Calculated properties

Compound; System; Method; Remark; 0 K thermochemical threshold energy [eV]
EI fragmentation Ga(NH2)2 + e⁻ → [NH2]⁺ + Ga(NH2) + 2e⁻ (gas phase); -; B2GP-PLYP-D3(BJ)//ωB97X-D3(BJ); not checked against measurements; 12.72
gas-phase dissociative electron attachment e⁻ + SeMe(SH) → Se(SH) + CH3⁻; -; r2SCAN-D4//ωB97X-D3(BJ); not checked against measurements; 2.27
the gas-phase dissociative ionization e⁻ + MoOCl(OiPr) → MoCl(OiPr)⁺ + O + 2 e⁻; -; r2SCAN-D4//ωB97X-D3(BJ); not checked against measurements; 13.94
the gas-phase dissociative electron attachment e⁻ + TiHCl3 → TiCl3⁻ + H; -; PBE0-D3(BJ)//ωB97X-D3(BJ); not checked against measurements; -0.04
dissociative electron capture by LaO(OH) in the gas phase giving LaO + OH⁻; -; ωB97M-V//ωB97X-D3(BJ); not checked against measurements; 3.09
gas-phase ionizing electron–CH2FCHF2 collision yielding F + CHF2CH2⁺ + 2e with the ion in a rearranged structure; parent molecule: 1,1,2-trifluoroethane; B2GP-PLYP-D3(BJ)//ωB97X-D3(BJ); this method's mean absolute error is over its lab check's limit; 12.23
gas-phase EI fragmentation pathway BH2(OH) + e⁻ → BH(OH) + H⁺ + 2e⁻; -; PBE0-D3(BJ)//ωB97X-D3(BJ); not checked against measurements; 17.88
the gas-phase dissociative electron attachment e⁻ + Ni(MeCp)H → Ni(MeCp) + H⁻; -; r2SCAN-D4//ωB97X-D3(BJ); not checked against measurements; 2.53